hybrid DFT (HSE06) run on SrCa7 (Fm-3m), Na_Sr center, 1 in 4 finished: density of states within about 0.4 eV of the Fermi level = 0.907 states/eV per atom
DFT-PBEsol run on BaPdSn (P213), (001) facet, 7.1 Å film finished: density of states within about 0.2 eV of the Fermi level = 0.793 states/eV per atom